{"formula": "CoAl7", "sg": "Pmmm", "case": "+1.5% biaxial strain in the (001) plane, other dimensions held", "xc": "DFT-PBE", "density of states within about 0.2 eV of the Fermi energy [states/eV per atom]": 0.383, "strain energy per atom [meV atom⁻¹]": 4.773, "average of the two in-plane principal stresses (tension taken as positive) [GPa]": 3.301}